## tetragonal LuCuAs₂ (space group P4/nmm)
r2SCAN results
modulus of elasticity in shear: 48.5 GPa
Young modulus: 125 GPa
negative ratio of transverse to axial strain: 0.29
ρ: 9.01 g/cm³
bulk modulus: 98.4 GPa
universal anisotropy index (5G_V/G_R + K_V/K_R − 6): 0.10

## hexagonal CoAuS₂ (space group P6₃/mmc)
r2SCAN results
modulus of elasticity in shear: 48.1 GPa
Young modulus: 127 GPa
negative ratio of transverse to axial strain: 0.32
ρ: 7.89 g/cm³
bulk modulus: 109 GPa
universal anisotropy index (5G_V/G_R + K_V/K_R − 6): 2.1

## C18H24CuN2O12 (space group P-1)
r2SCAN+rVV10 results
modulus of elasticity in shear: 7.6 GPa
Young modulus: 20.3 GPa
negative ratio of transverse to axial strain: 0.35
ρ: 1.75 g/cm³
bulk modulus: 16.8 GPa
universal anisotropy index (5G_V/G_R + K_V/K_R − 6): 9.1

## tetragonal Ba₂AlWO₆ (space group I4/mmm)
r2SCAN+U results
modulus of elasticity in shear: 90.6 GPa
Young modulus: 232 GPa
negative ratio of transverse to axial strain: 0.28
ρ: 7.67 g/cm³
bulk modulus: 175 GPa
universal anisotropy index (5G_V/G_R + K_V/K_R − 6): 0.29

## tetragonal Zr₈In (space group I4/mmm)
r2SCAN results
modulus of elasticity in shear: 41.1 GPa
Young modulus: 108 GPa
negative ratio of transverse to axial strain: 0.31
ρ: 6.78 g/cm³
bulk modulus: 93.3 GPa
universal anisotropy index (5G_V/G_R + K_V/K_R − 6): 0.87

## hexagonal Zr₆MnTe₂ (space group P6̄2m)
r2SCAN results
modulus of elasticity in shear: 52.7 GPa
Young modulus: 136 GPa
negative ratio of transverse to axial strain: 0.29
ρ: 7.32 g/cm³
bulk modulus: 107 GPa
universal anisotropy index (5G_V/G_R + K_V/K_R − 6): 0.38

## Sc2MnGe2 (space group C2/m)
r2SCAN results
modulus of elasticity in shear: 65.4 GPa
Young modulus: 159 GPa
negative ratio of transverse to axial strain: 0.22
ρ: 5.31 g/cm³
bulk modulus: 93.8 GPa
universal anisotropy index (5G_V/G_R + K_V/K_R − 6): 0.09

## NpO2(IO3) (space group Pna21)
r2SCAN results
modulus of elasticity in shear: 23.2 GPa
Young modulus: 56.4 GPa
negative ratio of transverse to axial strain: 0.21
ρ: 6.30 g/cm³
bulk modulus: 30.6 GPa
universal anisotropy index (5G_V/G_R + K_V/K_R − 6): 5.0

## Ge2SiSe6 (space group C2/c)
r2SCAN+rVV10 results
modulus of elasticity in shear: 14.8 GPa
Young modulus: 36.6 GPa
negative ratio of transverse to axial strain: 0.24
ρ: 4.48 g/cm³
bulk modulus: 22.4 GPa
universal anisotropy index (5G_V/G_R + K_V/K_R − 6): 2.3

## monoclinic Co₃Rh₂Ir₄ (space group C2/m)
r2SCAN results
modulus of elasticity in shear: 148 GPa
Young modulus: 378 GPa
negative ratio of transverse to axial strain: 0.28
ρ: 16.2 g/cm³
bulk modulus: 281 GPa
universal anisotropy index (5G_V/G_R + K_V/K_R − 6): 0.71

## orthorhombic ruthenium monosilicide (RuSi) (space group Pnma)
r2SCAN results
modulus of elasticity in shear: 115 GPa
Young modulus: 297 GPa
negative ratio of transverse to axial strain: 0.29
ρ: 7.99 g/cm³
bulk modulus: 233 GPa
universal anisotropy index (5G_V/G_R + K_V/K_R − 6): 0.17
measured: RuSi (cubic): density 8.246 g/cm³

## hexagonal Y₃BeCrS₇ (space group P6₃)
r2SCAN results
modulus of elasticity in shear: 41.6 GPa
Young modulus: 101 GPa
negative ratio of transverse to axial strain: 0.22
ρ: 3.82 g/cm³
bulk modulus: 58.7 GPa
universal anisotropy index (5G_V/G_R + K_V/K_R − 6): 0.06